compound; system; functional; remark; result
amorphous ternary oxide containing indium and zinc in a mole ratio of 1 to 3; O atom (neighbours Zn at 1.93 Å (which has 4 O), In at 2.07 Å (6 O), In at 2.12 Å (6 O)), defect-free quenched configuration #5, spectral broadening 1 eV, measured ZnO peak used as the energy calibration standard; r2SCAN with half a core hole; "such values missed their lab check; a learned potential made the glass"; "onset of the O K-edge absorption (where the cross-section reaches 0.25 Mb) 531.23 eV; centroid of the O K-edge absorption (over 528 to 548 eV) 538.27 eV; peak energy of the O K-edge absorption (1st of 4 peaks) 533.6 eV; peak energy of the O K-edge absorption (2nd of 4 peaks) 536.8 eV; peak energy of the O K-edge absorption (3rd of 4 peaks) 539.2 eV; peak energy of the O K-edge absorption (4th of 4 peaks) 544.6 eV"
the reaction CH3CNCH2* → CH3CN* + CH2* on Ni/Si-terminated NiSi(010) (axes b < a < c); -; r2SCAN+rVV10//rev-vdW-DF2; the same calculation in rev-vdW-DF2 missed its lab check; activation barrier from the adsorbed reactant 1.19 eV
cubic diamond (C); O_C–Sn_C center, charge 0, Cs symmetry, atom: the defect's O, with 2 C and 1 Sn as neighbours; r2SCAN; -; "on-site force constant (stiffest axis, with all other atoms held) 49.1 eV/Å²; on-site force constant (middle axis, with all other atoms held) 47.4 eV/Å²; on-site force constant (softest axis, with all other atoms held) 14.5 eV/Å²"
a-HfO2/a-InGaZn4O7 stack; "Zn vacancy with added H (charge +2; spin moment 1 μB; 2.5 Å into the amorphous InGaZn4O7 from the interface; nearest its centre are O at 1.4 Å, Ga at 1.4 Å and O at 1.9 Å) in a stack"; PBEsol on HSE06 geometries; "atoms' shifts narrowly missed their lab check; one small model of the interface; includes a wider rearrangement of the stack; atoms move off their sites; the passivant doesn't stay bonded at the defect"; "initial-state O 1s binding-energy shift caused by the defect (one atom 2.6 Å from the defect's centre) -0.08 eV; initial-state O 1s binding-energy shift caused by the defect (one atom 2.8 Å from the defect's centre) -0.20 eV; initial-state O 1s binding-energy shift caused by the defect (one atom 3.0 Å from the defect's centre) 2.95 eV; initial-state In 3d binding-energy shift caused by the defect (one atom 3.3 Å from the defect's centre) 0.23 eV; initial-state Zn 2p binding-energy shift caused by the defect (one atom 3.5 Å from the defect's centre) -0.24 eV; initial-state O 1s binding-energy shift caused by the defect (one atom 3.9 Å from the defect's centre) 0.36 eV"
Br-exchanged β-Si3N4(0001) (initially 6.0 OH and 6.0 NH per nm², 6.0 OH per nm² replaced by Br); removal of one surface atom as SiBr4(g), 1.50 nm² slab cell; HSE06//r2SCAN+rVV10; "not checked against measurements; an upper bound; the starting surface has a lower form"; removal energy (at the easiest site found, with any ligands taken from the surface) 7.08 eV
B substituting for Si at the Σ5 (210)[001] symmetric tilt grain boundary in diamond-cubic Si; charge 0, one solute atom per 0.99 nm²; PBEsol; "not checked against measurements; a carrier is delocalized, so it depends on the cell's size"; segregation energy from a substitutional site in bulk Si (negative if bound) (most stable site) -0.13 eV
aqueous-phase Si-N cleavage by HF + H3PO4 in Si(OH)2F-NHSiH3 (SiN cluster model); extra explicit H2O: 3, etchant: 1 mol/L, preassociated, mechanism: associative; LC-ωPBE-D3(BJ)/SMD//B3LYP-D4; "this method missed its lab check; ωB97M-V's Si-N barriers are far below those from measured etch rates"; "Gibbs energy barrier at 25 °C (largest rise from the reactants or any minimum reached first) 46.9 kJ/mol; log10 of the Eyring rate per bond in s⁻¹ (25 °C, 1 mol/L of preassociated etchant) 4.6"
gas-phase dissociative ionization e⁻ + ScCl2(NEtMe) → ScCl2 + NEtMe⁺ (rearranged) + 2 e⁻; -; CCSD(T)//ωB97X-D3(BJ); not checked against measurements; thermochemical threshold energy at 0 K 9.52 eV
amorphous ternary oxide containing gallium and zinc in a mole ratio of 2 to 1; "O atom (bonded to 3 Ga; 3.08 Å from the defect) at an O vacancy (charge +2; the missing O was bonded to 3 Ga; nearest metals Ga at 2.0 Å, Ga at 2.5 Å, Ga at 3.1 Å, Ga at 3.5 Å and Ga at 3.5 Å)"; HSE06 on r2SCAN geometries; "such values missed their lab check; a learned potential made the glass"; quadrupole coupling C_Q of ¹⁷O 5.91 MHz
reaction Ir(C2H4)2(acac)* + O* → Ir(CH3C(O)CC(CH3)O)(C2H4)2* + OH* on Ir(111) precovered with 7.4 O per nm²; 1.61 nm² cell, acac: acetylacetonate; RPBE//rev-vdW-DF2; -; activation barrier from the separately adsorbed reactants 1.45 eV
zincite (ZnO); In_Zn–Na_Zn center, charge state 0; r2SCAN; -; "Bader charge of Zn (one atom 3.9 Å from the defect's centre) 1.27 e; Bader charge of Zn (mean over 2 atoms 4.3 Å from the defect's centre) 1.27 e; Bader charge of O (one atom 4.5 Å from the defect's centre) -1.28 e; Bader charge of Zn (mean over 2 atoms 4.6 Å from the defect's centre) 1.27 e"
bare C54-phase TiSi2(001); "surface Ti atom (bonded to 8 Si, and to O of the adsorbate; 0.1 Å above the adsorbate-free surface's top heavy atom; one of 2 alike) beside intact adsorbed Si(OEt)4, θ = 0.64 nm⁻²"; RPBE ΔSCF on r2SCAN+rVV10 geometries; "its lab check passed, but had no case like this; the thin slab distorts; the surface is metastable, as it has a lower form"; core-level Ti 2p3/2 binding-energy shift (relative to the substrate's own line) 0.78 eV